DFT results

a collision-limit estimate on CCSD(T)//PBE0-D3(BJ) gives the gas-phase reaction BH2(OH) → BH(OH) + H (remark: not checked against measurements) a log10 of the upper limit to the high-pressure-limit rate constant (s⁻¹) at 200 °C of -31.3, a log10 of the upper limit to the high-pressure-limit rate constant (s⁻¹) at 300 °C of -22.9 and a log10 of the upper limit to the high-pressure-limit rate constant (s⁻¹) at 400 °C of -17.0.
PBEsol (partly with r2SCAN force constants) + T-matrix and Boltzmann transport gives interstitial Fe in 3C-SiC (space group F-43m) (neutral, 2 unpaired electrons) (remark: the same calculation in r2SCAN missed its lab check; leaves out scattering by the defect's spin or reorientation; may not be converged in the phonon mesh; from a small supercell, whose images affect the defect strongly; the force constants are rough) a critical defect density nc for a 10% loss of lattice thermal conductivity (LTC) at 300 K of 2.7e+18 per cm³ and a critical defect density nc for a 50% loss of lattice thermal conductivity (LTC) at 300 K of 5e+19 per cm³.
ωB97M-V//PBE0-D3(BJ) gives the gas-phase reaction GeCl3(NHMe) → GeCl3 + NHMe (remark: not checked against measurements) a ΔH_diss(298 K) of the bond of 321.0 kJ mol⁻¹, a reaction free energy at 298 K and 1 bar of 269 kJ mol⁻¹, a reaction free energy at 500 K and 1 bar of 233 kJ mol⁻¹ and a reaction free energy at 700 K and 1 bar of 197 kJ mol⁻¹.
harmonic transition-state theory on RPBE//rev-vdW-DF2 predicts that *CH₃C(CH₂)N → *CH₃CCH₂ + *N on theta-CuAl₂(001) (Al-terminated) has a log10 kf(200 °C) in s⁻¹ of 2.0, a log10 kf(300 °C) in s⁻¹ of 3.9, a log10 kf(400 °C) in s⁻¹ of 5.2 and a log10 of the backward rate constant in site⁻¹ s⁻¹ at 300 °C and unit coverages of -0.3.
PBE0-D3(BJ)//ωB97X-D3(BJ) gives the gas-phase electron-impact dissociative ionization W(C₂H₄)(CO)₄ + e⁻ → C₂H₄⁺ + W(CO)₄ + 2e⁻ (remark: not checked against measurements) a thermochemical onset at 0 K of 12.02 eV.
transition-state theory on optB88-vdW//r2SCAN+rVV10 gives the reaction SiMe3Cl → SiC3H9* + Cl* (SiMe3Cl = chlorotrimethylsilane) on bare Mo(110) (1.12 nm² cell, gas at 10 Pa) (remark: r2SCAN+rVV10 missed its lab check on sticking probabilities; with estimated vibrations) a log10 of the site-normalized net reaction rate in s⁻¹ at 150 °C, with competing channels neglected of 3.6, a log10 of the site-normalized net reaction rate in s⁻¹ at 250 °C, with competing channels neglected of 3.0, a log10 of the site-normalized net reaction rate in s⁻¹ at 350 °C, with competing channels neglected of 2.6 and a log10 of the site-normalized net reaction rate in s⁻¹ at 450 °C, with competing channels neglected of 1.8.
r²SCAN gives an O atom (bonded to 2 In, 1 Ga and 1 Zn at 2.03 to 2.15 Å) in non-crystalline In–Ga–Zn oxide with [In]:[Ga]:[Zn] = 2:1:1 (undefected host, quenched structure no. 1) (remark: such values missed their lab check; a learned potential made the glass) a ¹⁷O QCC (C_Q) of 2.69 MHz and a quadrupolar asymmetry parameter ηQ of 0.52.
rev-vdW-DF2 gives the Al–CH₃ scission step Al[MeC(NMe)2](CH₃)* → Al[MeC(NMe)2]* + CH₃* on RhAl(110) (Al/Rh-terminated) (Me-amd: N,N'-dimethylacetamidinate) (remark: this method puts whole depositions too far uphill) a ΔE_rxn (species adsorbed separately) of 0.07 eV.
r2SCAN with spin–orbit coupling + Boltzmann transport with a constant mean free path predicts that hexagonal BaSn₃ (space group #194) (DFT-r2SCAN optimised crystal structure) (remark: not checked against measurements) has a transverse orbital magnetoresistance ratio averaged over three axes for field times mean free path of 100 T nm of 2.2 %, a transverse orbital magnetoresistance ratio averaged over three axes for field times mean free path of 1000 T nm of 54 %, a longitudinal orbital MR ratio [ρ(B) − ρ(0)]/ρ(0) at Bℓ = 100 T nm, three-axis mean of 1.2 % and a longitudinal orbital MR ratio [ρ(B) − ρ(0)]/ρ(0) at Bℓ = 1000 T nm, three-axis mean of 23 %.
LC-ωPBE-D3(BJ)/SMD//B3LYP-D4 predicts that the aqueous reaction H2O + [B(OH)3(OSiH3)]⁻ → [B(OH)4]⁻ + SiH3(OH) (1 mol dm⁻³ in pure water, undissociated forms, no explicit solvent) (remark: checked against only a few measurements) has a Gibbs free energy of reaction at 25 °C of 6.3 kJ mol⁻¹.
transition-state theory on PBEsol predicts that a single W adatom on one pseudomorphic layer of Pt grown on Ru(0001) (remark: not checked against measurements; the added element's arrangement is assumed; the prefactor is assumed, and may be tenfold off) has an atomic exchange rate per path, adatom with surface atom, at 25 °C of 5.8e-09 s⁻¹, an atomic exchange rate per path, adatom with surface atom, at 100 °C of 0.00012 s⁻¹, an atomic exchange rate per path, adatom with surface atom, at 250 °C of 11 s⁻¹ and an atomic exchange rate per path, adatom with surface atom, at 400 °C of 6800 s⁻¹.
PW6B95-D3(BJ)//ωB97X-D3(BJ) predicts that the gas-phase Al(CH₃)₂Cl···Al(C₂H₅)₃ adduct formed prior to ligand exchange to Al(C₂H₅)(CH₃)₂ and Al(C₂H₅)₂Cl (spin-zero state) (remark: not checked against measurements) has a H_rel (298 K, separated reactants as zero) of -96.2 kJ mol⁻¹.